[DFT (r2SCAN)] Al2CoV (P4/mmm): energy of formation = -0.39 eV per atom
[DFT (r2SCAN)] Pt6MnMo (P4/mmm): site moments (Mo) = 0.73 μB, site moments (Mn) = 4.22 μB
[DFT (r2SCAN)] Ru5FeSc6 (Immm): electrons per atom (filled shells, Sc 3d) = 1.8, band centre from the Fermi level (filled shells, Sc 3d) = -1.84 eV, electrons per atom (filled shells, Fe 3d) = 6.6, band centre from the Fermi level (filled shells, Fe 3d) = -2.52 eV, electrons per atom (filled shells, Ru 4d) = 7.6, band centre from the Fermi level (filled shells, Ru 4d) = -1.76 eV
[DFT (r2SCAN)] RuCa3C4 (C2/m): permittivity at 633 nm (ε1) = 11, permittivity at 633 nm (ε2) = 9.5
[hybrid DFT (HSE06)] YTeS (Immm): calculated band gap with spin-orbit coupling = 0.00 eV
[r²SCAN+U] NpTl2RbBr6 (P2_1/c): volume = 38.9 Å³ per atom
[DFT (r2SCAN)] Al6CuMn5 (Cmmm): magnetisation = 0.20 T, spin polarisation at Fermi level = -15 %
[DFT (r2SCAN)] Pd3AuIn (Cmcm): states at Fermi level with spin-orbit coupling = 0.41 per eV per atom
[r²SCAN+rVV10] C10H20CuN2O4 (P1): calculated band gap = 1.78 eV
[r²SCAN+rVV10] TiLaKS4 (P2_1/m): electrons per atom (filled shells, K 3p) = 6.0, band centre from the valence band top (filled shells, K 3p) = -12.66 eV, electrons per atom (filled shells, La 5d) = 1.7, electrons per atom (filled shells, La 4f) = 0.2, band centre from the valence band top (filled shells, La 4f) = -1.24 eV, electrons per atom (filled shells, Ti 3d) = 2.7
[r²SCAN shifted to the HSE06 gap] TiMg2SiN4 (Pmn2_1): refractive index at long wavelengths = 2.21, electronic permittivity = 4.88, refractive index at 589 nm = 2.28, birefringence at long wavelengths = 0.092, birefringence at 589 nm = 0.108, Abbe number = 24
[r²SCAN+rVV10 shifted to the HSE06 gap] C6H8N2S4 (P2_1/c): refractive index at 589 nm (nearly perpendicular to the ab plane) = 1.90, refractive index at 589 nm (at 3° from a) = 2.06, refractive index at 589 nm (along b) = 2.17
[r²SCAN+SOC] stillwellite-type CaBPO5: valence spin splitting = 0.00 meV, conduction spin splitting = 0.00 meV
[r²SCAN+U] RbMoS2O8 (P-3): mean spins with what they induce (Mo) = 3 μB
[hybrid DFT (HSE06)] TaP4S5Cl5 (P-1): calculated band gap = 2.88 eV
[DFT (r2SCAN)] InPt2Ba2 (C2/c): colour CIELAB (L*) = 77, colour CIELAB (a*) = 0.00, colour CIELAB (b*) = 12, colour CIELAB (C*) = 12